First-principles data

According to our DFT code (r2SCAN), Zn-doped GaAs (10^18 cm⁻³) grown at 650 °C with an anion share of 0.3 has a log₁₀(p/cm⁻³) of 17.94 and a supersaturation Δμ of -0.831 eV.
At the DFT code (PBE) level, Rh₃Ag-coated rhodium (111) at 150 °C under a strain of +1% shows a d-band centroid of -1.78 eV, a lowest energy of exchange with the subsurface layer of 0.78 eV, an adsorption energy (ΔE_ads) for CO of -2.04 eV and a C-O stretch freq. (CO, top site) of 2015 1/cm.
According to VASP (LDA), gallium ejected from its lattice site in GaP under an applied strain of +1% has a TDE of 9.12 eV, a return barrier of 0.377 eV and a relaxation volume ΔV per pair of -0.508 Å³.
At the r2SCAN+rVV10 level, AuLaSi (P6̄m2, no. 187) shows a maximum local magnetic moment of 0.04 μ_B, a μ_0M_s of 0.03 T, a Fermi-level spin polarization magnitude of 18 % and a min(E_non-FM) − EFM of 2 meV per magnetic atom.
At the r2SCAN meta-GGA level, monoclinic Li₂O₄S shows a ρ of 2.24 g/cm³, a decomposition energy ΔEd (compound minus competing phases) of -142 meV per atom and an energy of cohesion of 4.54 eV per atom. Experimentally, it has a density of 2.22 g/cm³ (298 K).
According to HSE (33% exact exchange) defect energies in mass action, Cu-doped CdTe (10^20.5 cm⁻³) grown at 900 °C with an anion share of 1 has a log₁₀(p/cm⁻³) of 19.74, a log10 dopant solubility [cm^-3] of 20.61 and a supersaturation Δμ of -0.0166 eV.
At the diode avalanche simulation with ionisation coefficients from HSE06-matched PBE bands and PBE phonons level, a 1.6-µm-thick GeSi layer doped at 1 × 10¹⁵ cm⁻³ shows a voltage at breakdown of 42.6 V.
According to r2SCAN meta-GGA, HfNi₂P₂Ti (Pmn2₁, no. 31) has a ρ of 8.61 g/cm³, a decomposition energy ΔEd (compound minus competing phases) of 32 meV per atom, an energy of cohesion of 5.63 eV per atom and a total density of states (TDOS) at EF of 0.51 per eV per atom.
At the r2SCAN meta-GGA level, Ba₂GdO₆Pa (P2₁/c, no. 14) shows a cell volume per atom of 17.0 Å³/atom.
At the HSE (33% exact exchange) defect energies in mass action level, ZnTe doped to 10^18.62 atoms/cm³ with arsenic and to 10^18.5 atoms/cm³ with aluminum (grown at 1000 °C, anion share 0.66) shows a log₁₀(p/cm⁻³) of 17.87.
At the VASP (PBEsol) level, ZnTe, doped with 10^18.82 cm⁻³ P, grown at 850 °C with anion share 0.55 shows a log₁₀(p/cm⁻³) of 18.91, an acceptor depth of 0.0447 eV, a log₁₀(compensating charge density/cm⁻³) of 12.39 and a supersaturation Δμ of -0.469 eV.
According to evGW0 from r2SCAN, ScAlO3 (P63/mmc) has a minimum direct band gap (evGW0) of 7.67 eV.